First-principles data

Crystal; Case; Theory; Remark; Result
thermal ALD of TiSi2 on Si-terminated C54-TiSi2(111) from Ti(N(CH3)2)2Cl2, then Si3H8; doses: 10 Pa for 2 s then 100 Pa for 10 s, with 5 s purges; a mean-field microkinetic model on optB88-vdW//rev-vdW-DF2 (worse than guessing on published processes); "this model missed its lab check; growth from the precursor alone may be false; the model has no sink for the precursor's carbon, so any that stays limits growth; some by-products' volatility is assumed; saturation is unsure, as dense layers rebuild the surface; no growth of TiSi2, with solid C favoured; that may be false, as this functional puts deposition too far uphill; the precursor alone deposits more if its residues can form a compound"; "net Si deposition per ALD cycle at 400 °C 0.18 atoms/nm²; net Ti deposition per ALD cycle at 400 °C 0.090 atoms/nm²"
thermal ALD of WSi2 on Si-terminated tetragonal WSi2(112) from W(C6H6)2, then SiH3N(CH3)2; doses: 10 Pa for 2 s then 100 Pa for 10 s, with 5 s purges; a mean-field microkinetic model on RPBE//rev-vdW-DF2 (worse than guessing on published processes); "this model missed its lab check; the model has no sink for the precursor's carbon, so any that stays limits growth; saturation is unsure, as dense layers rebuild the surface; no growth of WSi2, with solid SiC favoured; that may be false, as this functional puts deposition too far uphill; not yet steady"; "net Si deposition per ALD cycle at 400 °C 0.012 atoms/nm²; net W deposition per ALD cycle at 400 °C 0.0062 atoms/nm²"